DFT results

gaseous SnF4(thf) (name: tetrafluoro(tetrahydrofuran)tin) was studied in ωB97X-D3(BJ), where its distance from central Sn to ligand F equals 1.908 Å, its Sn–O distance equals 2.189 Å, its smallest F–Sn–F valence angle equals 97 °, its ∠(F–Sn–F)_max equals 123 °, its smallest angle between Sn–F and Sn–O bonds at the same Sn atom equals 82 ° and its widest F–Sn–O angle equals 178 °.

gaseous SnF2(NH2) (name: amidodifluorotin) was studied in ωB97X-D3(BJ), where its distance from central Sn to ligand F equals 1.924 Å, its Sn–N distance equals 2.035 Å, its θ(F–Sn–F) equals 104 ° and its ∠F–Sn–N equals 104 °.

gaseous SnF3 was studied in PBE0-D3(BJ), where its r(Sn-F) between the central atom and the ligand equals 1.909 Å, its IAO charge on the central Sn equals 1.69 e and its QTAIM charge on the central Sn equals 2.07 e.

Within ωB97X-D3(BJ), gaseous SnFI2⁺ (singlet, cation of: fluorodiiodotin) is found to have a Sn–F distance of 1.873 Å, a distance from central Sn to ligand I of 2.529 Å, a ∠F–Sn–I of 113 ° and a θ(I–Sn–I) of 133 °.